Simulation summary

Calculations on AlHBr on the Al-terminated (110) surface of D0₂₃ ZrAl$_3$ with rev-vdW-DF2 (remark: this method missed its lab check) yield an energy of formation from Al(s) and HBr(g) of -1.91 eV.
Calculations on atomically adsorbed hydrogen on PF$_3$-covered Mo$_3$Si(110) (Si-terminated, initial PF$_3$ coverage 3.7/nm²) (lateral cell area: 1.35 nm²) with r2SCAN+rVV10//rev-vdW-DF2 (remark: the same calculation in rev-vdW-DF2 missed its lab check on clean surfaces) yield a formation energy with H$_2$(g) as the reference state of -0.19 eV and a shift in adsorption energy vs. the clean surface (positive if weaker) of -0.05 eV.
With r2SCAN+rVV10//rev-vdW-DF2, we obtain for OH adsorbed on the (110) face of molybdenum with an existing adlayer of 2.3 EtCp/nm² (lateral cell area: 1.75 nm²) (remark: the same calculation in rev-vdW-DF2 missed its lab check on clean surfaces) a ΔE$_f$ [H$_2$O(g)/H$_2$(g) reference] of -1.32 eV.
Calculations on substitutional N on an O site near the amorphous SiO$_2$/amorphous InGaZnO$_4$ interface (5.5 Å into the amorphous SiO2 from interface 1, at a site bonded to 2 Si, Fermi level at the VBM of amorphous InGaZnO4, against N2 molecules and O2 molecules) with HSE (remark: one site in one model; not converged with the cell's size; not checked against measurements) yield an E$_{form}$(q = +2) of 2.66 eV.
Calculations on interstitial carbon near the 4H-SiC(1-100)/SiO$_2$ interface (5.1 Å into the amorphous SiO2 from interface 2, bonded to 1 O + 1 Si at charge +2, bonded to 1 O + 2 Si at charge -2, Fermi level at the VBM of 4H-SiC, against graphite) with HISS (remark: one site in one model; includes a wider rearrangement of the stack; the defect moves or rebonds away from this site; not converged with the cell's size; not checked against measurements) yield an E$_{form}$(q = +2) of 1.31 eV.
With r²SCAN, we obtain for Al$_2$O$_3$/In$_{0.5}$Ga$_{0.5}$As(110) interface with a nearby oxygen vacancy (2.5 Å into the amorphous Al2O3 from interface 2, the lower (110) face of In0.5Ga0.5As against Al2O3, at a site bonded to 3 Al, Fermi level at the VBM of In0.5Ga0.5As, against O2 molecules) (remark: one site in one model; includes a wider rearrangement of the stack; not converged with the cell's size; a lower structure may be missing; not checked against measurements) an E$_{form}$(q = +2) of 5.73 eV.
With optB88-vdW//rev-vdW-DF2, we obtain for CHCHCCO adsorbed on Ir(100) (remark: the same calculation in rev-vdW-DF2 missed its lab check) an E$_f$ [CH$_4$(g)/H$_2$O(g)/H$_2$(g) reference] of 3.80 eV.
With r²SCAN, we obtain for a Si vacancy near the interface of a HfO$_2$/SiO$_2$ bilayer on Si$_{0.75}$Ge$_{0.25}$(001) strained to match Si (3.1 Å into the Si0.75Ge0.25 from interface 4, the lower (001) face of Si0.75Ge0.25 against SiO2, at a site bonded to 2 Ge + 2 Si, Fermi level at the VBM of Si0.75Ge0.25, against Si) (remark: one site in one model; a nearby site is lower; a lower state of another sort isn't counted; not checked against measurements) an E$_{form}$(q = 0) of 3.53 eV.
With HSE, we obtain for a near-interface H_i at the GaN(0001)/Al$_2$SiO$_5$ interface (5.1 Å into the GaN from interface 2, the N face, (000-1), of GaN against Al2SiO5, bonded to 1 N at charge +1, bonded to 3 Ga at charge -1, Fermi level at the VBM of GaN, against H2 molecules) (remark: one site in one model; not checked against measurements) an E$_{form}$(q = +1) of -1.41 eV, an E$_{form}$(q = 0) of 3.01 eV and an E$_{form}$(q = -1) of 4.98 eV.
With RPBE//rev-vdW-DF2, we obtain for CH3CCH3 adsorbed on Al-terminated NiAl(100) (remark: the same calculation in rev-vdW-DF2 missed its lab check) a ΔE$_f$ [CH$_4$(g)/H$_2$(g) reference] of 2.47 eV.
Calculations on C2H5 adsorbed on Rh(111) precovered with 9.9 F per nm² (1.01 nm² cell) with rev-vdW-DF2 (remark: this method missed its lab check on clean surfaces) yield a ΔE$_f$ [CH$_4$(g)/H$_2$(g) reference] of 0.84 eV and a shift in adsorption energy vs. the clean surface (positive if weaker) of -0.10 eV.
With rev-vdW-DF2, we obtain for CH3CNC(CH)CH2 adsorbed on Al/Cu-terminated θ-CuAl2(101) (remark: this method missed its lab check) an E$_f$ [CH$_4$(g)/NH$_3$(g)/H$_2$(g) reference] of 6.18 eV.
With r²SCAN, we obtain for the neutral V$_{\mathrm{Al}}$ defect in Al (Fm-3m, cubic) (remark: not checked against measurements) an energy of formation of 0.73 eV.
With HSE, we obtain for oxygen vacancy (V_O) close to the interface between amorphous La$_2$O$_3$ and amorphous SiO$_2$ (d = 2.9 Å into a-La$_2$O$_3$ from interface 2, 4 La nearest neighbors, E$_F$ − E$_V$(a-La$_2$O$_3$) = 0, O$_2$-molecule chemical potential) (remark: one site in one model; includes a wider rearrangement of the stack; the carrier is trapped on other atoms nearby; not converged with the cell's size; not checked against measurements) an E$_{form}$(q = +1) of 1.88 eV.
Calculations on atomic H adsorbed on Ni-terminated δ-Ni2Si(100) (axes b < a < c) precovered with 11.5 Si per nm² (1.05 nm² cell) with optB88-vdW//rev-vdW-DF2 (remark: the same calculation in rev-vdW-DF2 missed its lab check on clean surfaces; the surface itself rearranges; the layer rearranges into a higher form than its reference, and a lower one may exist) yield a formation energy with H$_2$(g) as the reference state of -0.60 eV and a shift in adsorption energy vs. the clean surface (positive if weaker) of -0.38 eV.
With rev-vdW-DF2, we obtain for AlH adsorbed on Al-terminated Ni2Al3(10-11) (remark: this method missed its lab check) an energy of formation from Al(s) and H$_2$(g) of -0.29 eV.
With r2SCAN+rVV10//rev-vdW-DF2, we obtain for H adatom on Ru(0001) with a preadsorbed methylcyclopentadienyl coverage of 2.5 nm⁻² (lateral cell area: 1.59 nm²) (remark: the same calculation in rev-vdW-DF2 missed its lab check on clean surfaces) a formation energy with H$_2$(g) as the reference state of -0.70 eV.
Calculations on Hf(CH3O)(MeCp)2(CH3)(NH) adsorbed on Hf/N-terminated HfN(100) with optB88-vdW//rev-vdW-DF2 (remark: the same calculation in rev-vdW-DF2 missed its lab check; some starts fell apart, so it may be short-lived) yield a ΔE$_{form}$, energy zero set by solid Hf and CH$_4$, H$_2$O, NH$_3$ and H$_2$ gases of 7.86 eV.
Calculations on O_i in a-In-Zn-O (In:Zn = 1:1) (site where the defect resides as a peroxide in charge state 0, first O coordinated by Zn (1.96, 2.09 Å), second O by Zn (2.06 Å) and In (2.13 Å), Fermi level at the conduction band minimum, relative to ½O$_2$) with HSE06 (relaxed in HSE06) (remark: a learned potential made the glass; not checked against measurements, and a related check on crystals missed; one site in one model) yield an E$_{form}$, charge state 0 of 0.91 eV, an E$_{form}$, charge state -1 of 0.80 eV and an E$_{form}$, charge state -2 of -0.10 eV.
Calculations on substitutional W on an In site near the amorphous HfO$_2$/amorphous In$_3$GaZn$_2$O$_8$ interface (0.7 Å into the amorphous In3GaZn2O8 from interface 2, at a site bonded to 6 O, Fermi level at the VBM of amorphous In3GaZn2O8, against bcc W and tetragonal In) with HSE (remark: one site in one model; includes a wider rearrangement of the stack; not converged with the cell's size; a hybrid's energy for a metal is a doubtful reference; not checked against measurements) yield an E$_{form}$(q = +3) of -8.87 eV.
With HSE, we obtain for a silicon vacancy close to the Si(111)/Si$_3$N$_4$ interface (in Si, 1.7 Å from interface 1, site coordinated by 4 Si, E$_F$ at the Si VBM, chemical potential referenced to Si) (remark: one site in one model; not checked against measurements) an E$_{form}$(q = -1) of 4.34 eV and an E$_{form}$(q = -2) of 5.51 eV.
Calculations on SiH$_3$SiH$_2$SiH$_2$* on NiSi(010) (Ni/Si termination, cell with b < a < c) with rev-vdW-DF2 (remark: this method missed its lab check; an adsorbate has partly split) yield a ΔE$_f$ [SiH$_4$(g)/H$_2$(g) reference] of -2.07 eV.
With RPBE//rev-vdW-DF2, we obtain for SiH$_3$SiH$_2$SiH$_2$ adsorbed on Si-terminated TaSi$_2$(10-12) precovered with 7.9 Br per nm² (lateral cell area: 1.53 nm²) (remark: the same calculation in rev-vdW-DF2 missed its lab check on clean surfaces; the surface itself rearranges; the layer rearranges into a higher form than its reference, and a lower one may exist; the layer has a lower arrangement that the search missed; may include a further rebuilding of the surface) a ΔE$_f$ [SiH$_4$(g)/H$_2$(g) reference] of 1.34 eV.
With rev-vdW-DF2, we obtain for AlH(CH$_3$) adsorbed on (110)-oriented, Al/Rh-terminated RhAl after predeposition of 15.8 Al atoms per nm² (lateral cell area: 1.01 nm²) (remark: this method missed its lab check on clean surfaces; the surface itself rearranges; an adsorbed state may be short-lived) an energy of formation from Al(s) and CH$_4$(g) of 0.06 eV.